{"compound": "Li2CdSiSe3Te", "space_group": "Cm", "method": "HSE06", "lowest Γ-point phonon frequency excluding acoustic modes (imaginary reported as negative) [1/cm]": 51.60}